Simulation summary

Q: What does r2SCAN give for CdMgSSe (P-4m2)?
A: The lowest optical phonon at the zone centre (negative if imaginary) is 45.61 cm⁻¹, the mean electronic relative permittivity is 4.865, the long-wavelength refractive index (mean over directions) is 2.206 and the birefringence (extraordinary less ordinary index) is -0.014.

Task: estimate the SevenNet-0+D3(BJ) (machine-learned potential) result for TiSnPtS6 (R3) (-1.2% (0001) biaxial strain) (remark: doubtful: it relaxed to a cell whose proportions differ from the given one's by over 8%; without LO-TO splitting).
Answer: highest zone-center phonon frequency 336 cm-1

Q: What does OFR2 give for SrAu2As2 (I4/mmm)?
A: The formation energy is -0.5 eV/atom.

Q: What does r2SCAN give for Pb4S3Te (Cmmm)?
A: The volume is 29 Å³/atom.

Q: What does HISS give for RhAlCu4 (P4/mmm)?
A: The density of states within about 0.2 eV of the Fermi level is 0.267 states/eV per atom.

Task: estimate the PBEsol result for Ti2Sn (I4/mmm) (cell parameters taken from Hf2Sn).
Answer: mean distance to the nearest neighbour 3.005 Å and mean distance from the Ti site to its 14 nearest neighbours 3.223 Å

Q: What does r2SCAN+SOC give for HfTi3P2 (I4mm)?
A: The density of states within about 0.2 eV of the Fermi level is 0.502 states/eV per atom.

Task: estimate the PET-OMat-S (machine-learned potential) result for Ta2Ga (P63/mmc).
Answer: formation energy -0.1 eV/atom

Task: estimate the r2SCAN result for In4GaPSb4 (R3m).
Answer: elastic Debye temperature 212.5 K

Task: estimate the HSE06 result for Zn3InAlSeS5 (R3).
Answer: calculated band gap 2.8 eV

Q: What does MACE-MPA-0 (machine-learned potential) give for Pb2LaNbO6 (I4/m)?
A: The lowest optical phonon at the zone centre (negative if imaginary) is -124.5 cm⁻¹.

Q: What does HSE06 give for MnIr2Al (Fm-3m) (cell parameters taken from MnCo2Al)?
A: The density of states within about 0.2 eV of the Fermi level is 0.309 states/eV per atom, the spin polarisation near the Fermi level is 57.01 % and the largest spin moment on one atom is 4.045 μB.

Q: What does HSE06 give for Sc2ZnPd (Fm-3m)?
A: The calculated band gap is 0.0 eV.

Q: What does LDA give for AgAlS2 (P3m1)?
A: The formation energy is -0.8 eV/atom.

Q: What does HSE12s give for Ti3Ru (Fm-3m) (remark: doubtful: the cells may be in different spin or electronic states, so their differences needn't come from the stated change)?
A: The density of states within about 0.2 eV of the Fermi level is 1.485 states/eV per atom and the mean Fermi velocity is 3.184 10⁵ m/s.

Q: What does PBEsol give for La2TeS (R3m)?
A: The mean Fermi velocity is 3.069 10⁵ m/s, the shear modulus (Hill average) is 36.54 GPa, the Young's modulus (Hill average) is 93.68 GPa, the elastic constant C11 is 104.0 GPa, the elastic constant C12 is 44.07 GPa and the elastic constant C13 is 58.49 GPa.

Task: estimate the PET-MAD-S 1.6+D3(BJ) (machine-learned potential) result for MgSe (R3m) (-1.6% uniaxial strain parallel to [1-100]).
Answer: lowest optical phonon at the zone centre (negative if imaginary) 47.36 cm⁻¹, mean lattice thermal conductivity at 300 K 16.57 W/(m K), lattice thermal conductivity across the c axis at 300 K 17.66 W/(m K), lattice thermal conductivity along the c axis at 300 K 14.40 W/(m K) and mean lattice thermal conductivity at 300 K with a single isotope of each element 18.01 W/(m K)

Q: What does SOGGA give for LiBSe2 (I-42d)?
A: The calculated band gap is 1.9 eV.

Task: estimate the MACE-MPA-0+D3(BJ) (machine-learned potential) result for HgPbZn3S3Te2 (Cm) (remark: without LO-TO splitting).
Answer: highest zone-center phonon frequency 306 cm-1

Q: What does LDA give for VCoSi (F-43m) (+0.8% (001) biaxial strain)?
A: The calculated band gap is 0.4 eV.

Task: estimate the HSE06 result for β-PtO2 (-1.5% uniaxial strain parallel to [001]).
Answer: lowest optical phonon at the zone centre (negative if imaginary) 186.2 cm⁻¹

Q: What does MACE-MPA-0 (machine-learned potential) give for Ni3In2Ag (P6/mmm)?
A: The formation energy is 0.0 eV/atom.

Q: What does PBEsol give for Al7P2As3Sb2 (R3m)?
A: The volume is 24 Å³/atom.

Q: What does r2SCAN give for Ta2NbSi3C6 (P3m1)?
A: The density is 6.895 g/cm³, the mean distance to the nearest neighbour is 1.966 Å, the lattice constant a is 3.216 Å, the lattice constant c is 16.44 Å and the mean distance from the Nb site to its 4 nearest neighbours is 2.075 Å.

Q: What does HISS give for Ta2W3Ru4 (P-3m1) (cell parameters taken from Ta2W3Mo4) (remark: doubtful)?
A: The density of states within about 0.2 eV of the Fermi level is 0.582 states/eV per atom.

Q: What does r2SCAN give for wurtzite InN (-1.5% uniaxial strain parallel to [1-100])?
A: The mean transverse strain is 0.479 %.

Q: What does r2SCAN give for KNa2LaI6 (R3) ((0001)-plane biaxial strain: +1.5%, cell clamped out of plane) (remark: without LO-TO splitting)?
A: The highest zone-center phonon frequency is 144 cm-1.

Task: estimate the HSE06 result for Pb3HgS3Te (Pmm2).
Answer: mean electron effective mass 0.30 m_e

Task: estimate the LDA result for WSi (P4/nmm) (remark: without LO-TO splitting).
Answer: highest zone-center phonon frequency 385 cm-1

Task: estimate the r2SCAN+D3(BJ) result for ZrSHCl (R3m) (+2.4% uniaxial strain parallel to [1-100]).
Answer: lattice constant a 3.554 Å, lattice constant c 19.11 Å, density 3.864 g/cm³, mean distance to the nearest neighbour 2.312 Å, shortest distance from Cl to its first shell of neighbours 2.632 Å and longest distance from Cl to its first shell of neighbours 2.731 Å

Q: What does B3LYP give for Al5P3As2 (Cm) (at a pressure of 2 GPa)?
A: The calculated smallest direct gap is 3.187 eV.

Q: What does HSE06 give for CoPS4 (C2/m)?
A: The calculated band gap is 1.4 eV.